1. MnFeB₂ (P2₁/m), double counting: fixed, bands: pbesol, kelvin: 600: PBEsol+DMFT at 600 K with a fixed double counting, paramagnetic band gap of the paramagnetic state from DMFT 0.0 eV, m*/m_band (DMFT) 2.80, DMFT Sommerfeld coefficient per mole of formula units 40.3 mJ/(mol K²), local magnetic moment at long times in dynamical mean-field theory 1.32 μB, maximum root-mean-square z component of the instantaneous local moment in DMFT 2.27 μB
2. cubic perovskite strontium metasilicate: r2SCAN mass density 5.55 g/cm3, energy above the convex hull of competing phases 278 meV/atom, cohesive energy of the solid 5.99 eV per atom [experiment: SrSiO3 (monoclinic, C2/c): density = 3.65 g/cm³]